Calculated properties

| Compound | Symmetry | Case | Functional | Remark | Density of states within about 0.2 eV of the Fermi level [states/eV per atom] | Spin polarisation near the Fermi level [%] |
|---|---|---|---|---|---|---|
| FePt3Ga | C2/c | (010) surface, 7.2 Å film | HSEsol | doubtful | 0.353 | -27.79 |